Na2Cu2ZrTe4 (C2/m) was studied in HSE, where its min. optical phonon freq. at Γ (imag. as negative) equals 12.70 1/cm.
ordered Cd0.2Hg0.2Zn0.6S (R3m, No. 160) was studied in r²SCAN, where its hole conductivity effective mass (directional harmonic mean) equals 0.478 m0.
Sc2TiGeC (P4/mmm, No. 123) was studied in r²SCAN, where its ρ_calc equals 4.538 g/cc, its mean NN distance equals 2.325 Å, its a-axis length equals 4.416 Å, its cell length c equals 4.173 Å and its average nearest-neighbor distance at the 12-coordinate Ge site equals 3.066 Å.
dolomite-type SrMgC2O6 was studied in HSE, where its volume per atom equals 11.6 Å^3/atom.
Within PET-MAD-S 1.6 (machine-learned potential), stannite-type Cu2ZnGeTe4 (-1.5% uniaxial strain along [100]) is found to have a total energy per atom referenced to zero strain of 0.778 meV atom⁻¹ and a σ_uniaxial (tensile > 0) of -0.597 GPa.
CoPd3Si8 (Cmmm, No. 65) was studied in GGA-PBEsol, where its volume per atom equals 14.9 Å^3/atom.
Within r2SCAN-L, V2Al (Cmcm, No. 63) (at 9 GPa) is found to have a density of states within about 0.2 eV of the Fermi energy of 0.848 states/eV per atom.
BaSrLaRuO6 (R3) (+3% uniaxial strain along [11-20]) was studied in rev-vdW-DF2 (remark: not the ground state), where its highest spin magnetic moment among all atomic sites equals 1.946 μB.
Ba4SrO5 (I4/m) was studied in WC, where its volume per atom equals 20.0 Å^3/atom.
Within r²SCAN, CsAcS2 (P6_3/mmc, No. 194) is found to have a formation energy per atom of -2.20 eV per atom.
Within RPA@r2SCAN, Co3IrGe4 (Pm, No. 6) is found to have a formation energy per atom of -0.18 eV per atom.
PtAlSi (F-43m, No. 216) was studied in vdW-DF-cx, where its density of states within about 0.2 eV of the Fermi energy equals 0.337 states/eV per atom and its avg. Fermi velocity v_F equals 9.176 10⁵ m/s.